DFT results

## S_O substitutional defect near the interface of amorphous HfO2 on 1L WS2, 1.3 Å into the amorphous HfO2 from interface 1, at a site bonded to 3 Hf
r2SCAN+rVV10 results
remark: one site in one model; a metastable level in HSE06; includes a wider rearrangement of the stack; the same calculation in HSE06 missed its lab check
thermodynamic charge transition level ε(+2/+1) relative to the valence band maximum of monolayer WS2: 0.69 eV